DFT results

At the HSE06 level, Ca2CuAlO5 (Ima2) shows a largest sphere-integrated Cu moment magnitude of 1.00 Bohr magnetons and a largest sphere-integrated O moment magnitude of 0.11 Bohr magnetons.

According to HSE06, ZnMnSi2O6 (C2/c) has a largest sphere-integrated Mn moment magnitude of 4.24 Bohr magnetons.

According to HSE06, Li2CoW2O8 (P-1) has a largest sphere-integrated Co moment magnitude of 2.62 Bohr magnetons.

At the HSE06 level, Ta2WTe4Se2 (P3m1) shows a largest sphere-integrated Ta moment magnitude of 0.41 Bohr magnetons.

At the HSE06 level, CuCr2PuO8 (Cmmm) shows a largest sphere-integrated Pu moment magnitude of 2.37 Bohr magnetons, a largest sphere-integrated Cr moment magnitude of 2.06 Bohr magnetons, a largest sphere-integrated Cu moment magnitude of 0.77 Bohr magnetons and a largest sphere-integrated O moment magnitude of 0.52 Bohr magnetons.

At the HSE06 level, Sr2YFe2GaO7 (Cc) shows a largest sphere-integrated Fe moment magnitude of 3.29 Bohr magnetons.

At the HSE06 level, CdNi(SO4)2 (P-3m1) shows a largest sphere-integrated Ni moment magnitude of 1.77 Bohr magnetons.

According to HSE06, BaOsO4I (C2/m) has a largest sphere-integrated Os moment magnitude of 0.31 Bohr magnetons and a largest sphere-integrated O moment magnitude of 0.18 Bohr magnetons.

According to HSE06, K2RhCl2F4 (I4/mmm) has a largest sphere-integrated Rh moment magnitude of 0.64 Bohr magnetons.

At the HSE06 level, CsAg5F8 (C2/m) shows a largest sphere-integrated Ag moment magnitude of 0.42 Bohr magnetons and a largest sphere-integrated F moment magnitude of 0.13 Bohr magnetons.

At the HSE06 level, C11H9CuN2O6P (P-1) shows a largest sphere-integrated Cu moment magnitude of 0.75 Bohr magnetons.

According to HSE06, K2InVCl6 (P-1) has a largest sphere-integrated V moment magnitude of 1.76 Bohr magnetons.

According to HSE06, KYCoBr6 (C2) has a largest sphere-integrated Co moment magnitude of 2.70 Bohr magnetons.

At the HSE06 level, Ca6Ni5O15 (P2_1) shows a largest sphere-integrated Ni moment magnitude of 0.86 Bohr magnetons and a largest sphere-integrated O moment magnitude of 0.14 Bohr magnetons.

At the HSE06 level, AcMn2PaO8 (I-4) shows a largest sphere-integrated Mn moment magnitude of 3.24 Bohr magnetons.

According to HSE06, niobium ditelluride (P6_3/mmc) has a largest sphere-integrated Nb moment magnitude of 0.70 Bohr magnetons.

At the HSE06 level, Ba3Fe3TaSi2O14 (P321) shows a largest sphere-integrated Fe moment magnitude of 3.85 Bohr magnetons and a largest sphere-integrated O moment magnitude of 0.16 Bohr magnetons.

At the HSE06 level, Ti5S8 (Cm) shows a largest sphere-integrated Ti moment magnitude of 0.83 Bohr magnetons.

According to HSE06, chromium dioxide (Pnma) has a largest sphere-integrated Cr moment magnitude of 1.79 Bohr magnetons and a largest sphere-integrated O moment magnitude of 0.11 Bohr magnetons.

According to HSE06, AgCoF3 (C2/m) has a largest sphere-integrated Co moment magnitude of 2.62 Bohr magnetons.

According to HSE06, RbMoF6 (Immm) has a largest sphere-integrated Mo moment magnitude of 0.53 Bohr magnetons.

According to HSE06, V3OI7 (P3m1) has a largest sphere-integrated V moment magnitude of 1.60 Bohr magnetons.

According to HSE06, ZnScMo3O8 (Cc) has a largest sphere-integrated Mo moment magnitude of 1.56 Bohr magnetons.

According to HSE06, KTl2Br4 (P2/m) has a largest sphere-integrated Tl moment magnitude of 0.28 Bohr magnetons and a largest sphere-integrated Br moment magnitude of 0.18 Bohr magnetons.